Simulation summary

Fd-3m Si(100) on P-43m Cu3TaS4(100) / r²SCAN+rVV10 with HSE06 band edges / valence-band offset (film minus the substrate) 1.23 eV / conduction-band offset (film minus the substrate) -0.51 eV
P42/mnm SnO2(100) on P-3m1 Cs2PtC2(10-10) / r²SCAN+rVV10 with HSE06 band edges / valence-band offset (film minus the substrate) -3.61 eV / conduction-band offset (film minus the substrate) -2.27 eV